formula & symmetry & system & functional & remark & result \\
\hline
lanthanum rhodium phosphide (LaRh₂P₂) & P3₂21 & - & HISS & - & DOS within ~0.4 eV of E_F 0.439 states/eV per atom \\
MgYSn2 & I4/mmm & neutral Mg-on-Sn antisite, 36-atom cell & r2SCAN & - & DOS within ~0.4 eV of E_F 0.472 states/eV per atom \\
FeRh₂Al₃ intermetallic & P4/mmm & (110) face, d_slab = 6.2 Å & HISS & - & magnetization M 0.3 μ_B/atom \\
titanium tantalum nickel silicide (TiTaNi₂Si₂) & Amm2 & - & PET-OMat-S (machine-learned potential) & - & isotropic shear modulus μ (Hill approximation) 47.47 GPa; Hill Young's modulus E_H 129.8 GPa; Poisson's ratio (Voigt–Reuss–Hill average) 0.367; polycrystalline longitudinal sound velocity 5.276 km s⁻¹; transverse acoustic velocity v_T in polycrystalline form 2.417 km s⁻¹; θ_D from elastic constants 338.9 K \\
lithium ytterbium tungsten oxide (LiYbW₂O₈) & P2/c & nitrogen on the oxygen site (N_O) (site 1 of 4), substituted fraction x = 1/32 & EV93 & - & DOS within ~0.4 eV of E_F 0.122 states/eV per atom \\
V₂MoNi intermetallic & P4/mmm & - & HSE06 & - & average volume per atom 13 Å^3/atom \\
CaRu4Sn6 & I-42m & - & LDA & - & DOS within ~0.4 eV of E_F 0.706 states/eV per atom \\
scandium manganese germanide (ScMnGe) & P4/nmm & (001) face, d_slab = 20.2 Å & PBEsol & - & surface formation energy 1.0 J/m² \\
ScMnPt₂ intermetallic & I4/mmm & - & SevenNet-l3i5 (machine-learned potential) & without LO-TO splitting & highest Γ-point phonon frequency 234 cm-1 \\
Ti3MnRh2 & P4/mmm & - & MVS & - & DOS within ~0.4 eV of E_F 0.720 states/eV per atom \\
CoPt intermetallic & P3̄m1 & (101̄0) face, d_slab = 9.2 Å & PBEsol & doubtful: the cells may differ in a second way, such as a distortion that only some of them made, so their differences needn't come from the stated change & surface formation energy 2.0 J/m² \\
Ta3Mo3C4 & P4mm & - & PBEsol & - & DOS within ~0.2 eV of E_F 0.498 states/eV per atom; isotropic shear modulus μ (Hill approximation) 174.3 GPa; Hill Young's modulus E_H 437.8 GPa; c11 518.9 GPa; c12 227.0 GPa; c13 160.8 GPa \\
scandium bismuth selenide (ScBiSe₃) & P2₁/m & - & r2SCAN & - & average volume per atom 28 Å^3/atom \\
YSeO₃F & P2₁/c & (001) face, d_slab = 3.5 Å & vdW-DF3-opt2 & - & calculated minimum direct band gap 4.924 eV \\
In7PAs6 & P1 & Si substituting for As (site 2 of 6), 1 in 12 & r2SCAN & - & calculated occupied-unoccupied gap 0.000 eV \\
yttrium niobium germanide (YNb₂Ge₂) & Fmmm & - & PBEsol & doubtful: it relaxed to a cell whose proportions differ from the given one's by over 8% & average volume per atom 19 Å^3/atom \\
chalcopyrite silver aluminum disulfide & I4̄2d & platinum on the aluminum site (Pt_Al), substituted fraction x = 1/10 & MACE-MPA-0+D3(BJ) (machine-learned potential) & - & substitutional energy 3.9 eV \\
beryllium zinc sulfide (BeZnS₂) & - & slab model of the (112̄0) surface, ~7 Å thick ({110} of the parent cubic lattice), outermost S replaced by Se & HSE06 & - & calculated minimum direct band gap 4.370 eV \\
2H-niobium(IV) selenide & P6₃/mmc & chlorine on the selenium site (Cl_Se), substituted fraction x = 1/16 & r2SCAN & doubtful: the cells may differ in a second way, such as a distortion that only some of them made, so their differences needn't come from the stated change & DOS within ~0.4 eV of E_F 0.574 states/eV per atom \\
ordered In₀.₅Al₀.₅Se & P1̄ & (100) face, d_slab = 4.9 Å & PBEsol & - & calculated VBM–CBM gap 1.4 eV \\
CuAu5Sn4 & I4 & (110) surface, 5.9 Å film & N12 & doubtful & DOS within ~0.2 eV of E_F 0.387 states/eV per atom \\
Sr2NiO3Cl & P4/nmm & (100) surface, 7.6 Å film & r2SCAN & - & IP 4.9 eV \\
yttrium manganese sulfide (Y₃Mn₃S₈) & R3̄m & nickel on the manganese site (Ni_Mn) (4-fold site), substituted fraction x = 1/6 & PBEsol & not the ground state & lattice parameter a 7.558 Å; unit-cell parameter c 18.14 Å; mean dopant–neighbour distance over the 4 closest atoms 2.290 Å; change in average atomic volume -2.588 % \\
H₄Mn₂P₂SO₉ & P1 & intermediate defect pair & r2SCAN & not the ground state & total magnetization of the cell 16 μB; largest single-site spin moment (m_max) 3.729 μB \\